crystal & case & theory & remark & result \\
\hline
surface reaction CH3C(O)2CC(CH2)O_ads → CH3C(O)O_ads + CH2C(C)O_ads over Mo(111) & - & RPBE//rev-vdW-DF2 & not checked against measurements & reaction energy (each species adsorbed separately) -0.98 eV \\
surface step RuCl4(ads) → RuCl3(ads) + Cl(ads) on CsCl-structured RuSi(110) with mixed Ru/Si termination & - & harmonic transition-state theory on r2SCAN+rVV10//rev-vdW-DF2 & the same calculation in rev-vdW-DF2 missed its lab check on barriers; may be bound too weakly, as this method favours another spin; further bonds break past the saddle & log10 of the forward rate constant in s⁻¹ (200 °C) 9.6; log10 of the forward rate constant in s⁻¹ (300 °C) 10.3; log10 of the forward rate constant in s⁻¹ (400 °C) 10.7; log10 of the backward rate constant in s⁻¹ (300 °C, per site at unit coverages) 10.3; log10 of the reaction probability per collision from the gas (300 °C) 0.0 \\
clean (-111)-oriented slab of monoclinic HfO2 & etch step HBr(g) → Br (on 1 Hf) + H (on 1 O) (HBr splitting its H-Br bond, starting over Hf and O), 1.31 nm² cell & r2SCAN+rVV10 & not checked against measurements; no saddle was found & activation barrier (from the start of the path) 0.00 eV \\
shorted MIM structure with TaN(001) plates and a (001)-oriented Pca2_1 Hf0.5Zr0.5O2 insulator & 8 cation planes thick, ordered alloy, rock-salt TaN strained to fit the film, abrupt single-domain model, polarization counted from cubic fluorite & LDA on r2SCAN+rVV10 geometries & not checked against measurements; the electrode is strained by up to 6.9% & out-of-plane electric field in the film (negative if it opposes the polarization) -1.5 MV/cm \\
bare monoclinic ZrO2(-111) & reacted H2O2 (split into HO2 (on Zr) and H (on O)), coverage 0.75 per nm² & r2SCAN on r2SCAN+rVV10 geometries & other products may be lower & shift of the vacuum level by the adsorbate (relative to the adsorbate-free surface) -0.20 eV \\
the gas-phase dissociative ionization e⁻ + guan → CH3CHNC(N(CH3)2)NCH(CH3)2⁺ + CH3 + 2 e⁻ & parent molecule: the neutral radical of the N,N'-diisopropyl-2-dimethylamidoguanidinato ligand & B2GP-PLYP-D3(BJ)//ωB97X-D3(BJ) & not checked against measurements & thermochemical threshold energy at 0 K 8.01 eV \\
gaseous TeH(vinyl) & name: hydrido(vinyl)tellurium & binary-encounter-Bethe (BEB) theory on Hartree-Fock orbitals with an ωB97M-V threshold & not checked against measurements & peak total electron-impact ionization cross section 10.5 Å²; electron energy at the peak of the ionization cross section 60 eV \\
gaseous MoCp(CO)2(NO) & name: dicarbonyl(cyclopentadienyl)(nitrosyl)molybdenum & ωB97M-V without VV10//ωB97X-D3(BJ) & not checked against measurements & mean static electronic polarizability 20.5 Å³ \\